Computed values

| Compound | Symmetry | System | Theory | Remark | Result |
|---|---|---|---|---|---|
| baddeleyite-type hafnium oxide | - | substitutional S on the O site (SO), O sublattice position coordinated by 3 Hf atoms, mean separation 2.08 Å, total spin magnetization 0 μB (charge state +8), 1 μB (charge state +7) | r²SCAN | it has rearranged away from the named sites; the same atoms are lower as another defect; one charge is never the lowest (negative U); an unsure charge correction; such values missed their lab check | Franck–Condon relaxation energy in charge state +7 after a vertical transition from charge state +8 2.72 eV |
| amorphous form of InGaZnO4 | - | O atom (bonded to 3 In and 1 Ga; 3.85 Å from the defect) at an O vacancy (charge +2; the missing O was bonded to 1 In and 3 Zn; nearest metals Zn at 2.0 Å, Zn at 2.1 Å, In at 2.3 Å, Zn at 2.6 Å and In at 3.2 Å) | HSE06 on r²SCAN geometries | such values missed their lab check; a learned potential made the glass | C_Q(¹⁷O) 2.49 MHz |
| nickel monoaluminide | Pm-3m | isolated 1.21 nm thick (110) slab, slab of 6 atomic layers, ordered N adlayer (8.6 atoms/nm²) on the top surface | PBEsol on rescaled r²SCAN geometries | this method missed its lab check on elements' work functions | average work function of the top and bottom surfaces 5.33 eV |
| rutile TiO2 codoped with 1 Sc_Ti and 1 F_O per 8 f.u. | - | T = 0 K, single domain, strain fixed at the zero-stress geometry, most favorable configuration found, SG Imm2, ideal rutile cell axes, a ≤ b | LDA | the same calculation in r2SCAN+rVV10 missed its lab check; undoped rutile TiO2 comes out much too soft | relative permittivity εr in the b direction from the D–E chord between ±1 MV/cm 93.4; induced polarisation along the b axis at 1 MV/cm, in the stiffer sense 8.07 μC/cm2; volumetric capacitive energy density at 1 MV cm⁻¹ along b, for the field sign giving the smaller induced polarization 3.98 J/cm³; induced polarization along b at 1 MV/cm for the field polarity with the larger response 8.29 μC/cm2; dielectric energy density at 1 MV/cm applied in the more easily polarised sense of the b axis 4.15 J/cm³ |
| the gas-phase dissociative ionization e⁻ + Al(EtCp)Me → Al(EtCp) + CH3⁺ + 2 e⁻ | - | - | ωB97M-V//ωB97X-D3(BJ) | not checked against measurements | 0 K thermochemical threshold energy 10.69 eV |
| AlMe3 adsorbed on chlorinated α-Al2O3(0001), with 5.1 terminal Cl and 5.1 bridging OH per nm² | - | molecularly adsorbed at 0.73 per nm² | HSE06-D3//r²SCAN+rVV10 | not checked against measurements; counts from the monomer, though the vapour can be largely dimers; at best metastable, as a reacted form is lower in r2SCAN+rVV10 | binding energy to the surface (negative if bound) -0.61 eV |
| nickel monosilicide | Pnma | P hopping between interstitial positions, kick-out configuration with P in place of Ni at the energy minimum, transport along the fastest axis [010] | r²SCAN+rVV10 + harmonic transition-state theory on rescaled r²SCAN geometries and vibrations | not checked against measurements; one saddle of the network is mostly a move of host atoms, with an assumed prefactor; most of the impurity would be trapped at vacancies, so a measured diffusivity would be lower; reaching this path from the most stable site may cost more | common logarithm of the diffusion constant in m² s⁻¹ at 100 °C -28.5; common logarithm of the diffusion constant in m² s⁻¹ at 400 °C -18.9; common logarithm of the diffusion constant in m² s⁻¹ at 800 °C -14.3; effective activation energy of diffusivity, −kB d(ln D)/d(1/T), at 400 °C 1.61 eV; log10 of the diffusion pre-exponential factor D0 (m²/s) at 400 °C -6.8 |
| Si–Cl bond-breaking reaction of Si(OH)3-Cl with HF in water | - | 3 additional explicit water molecules, 1 M etchant, associative pathway, not the lowest path found | r²SCAN-D4/SMD//B3LYP-D4 | this method missed its lab check | Gibbs energy of activation at 25 °C taken as the largest increase from the reactants or any preceding minimum 42.7 kJ mol⁻¹ |
| gas-phase dissociative electron attachment e⁻ + Mo(EtCp)(CO)2(NO) → Mo(EtCp)(CO)2⁻ + NO | - | - | ωB97M-V//ωB97X-D3(BJ) | not checked against measurements | 0 K thermochemical threshold energy 1.64 eV |
| bare β-Si3N4(0001) | - | Zn atom (in C2H5Zn; bonded to C, and to 3 N and Si of the surface) of reacted ZnEt2 (split into C2H5Zn (on N and Si) and C2H5 (on Si)), coverage 0.67 per nm² | r²SCAN on r²SCAN+rVV10 geometries | the surface is metastable, as it has a lower form; other products may be lower | ground-state partial charge on Zn from Bader analysis 1.16 e |
| initially bare Ir(111), after adsorbing 3.9 Cl per nm² | - | reaction HCl(g) → Cl(surface) + 1/2 H2(g), 0.76 nm² cell | r²SCAN+rVV10 | this method missed its lab check | average ΔE of reaction over the coverage range from zero to the present coverage -1.03 eV |
| antipolar orthorhombic (Pbca) Hf0.5Zr0.5O2 with Ga on 6.25% of the cation sites and F on 3.12% of the anion sites | - | stress-free, one quasi-random Hf15Zr15Ga2O62F2 cell | LDA | not checked against measurements | energy relative to the polar orthorhombic Pca2_1 phase -3.4 meV per formula unit |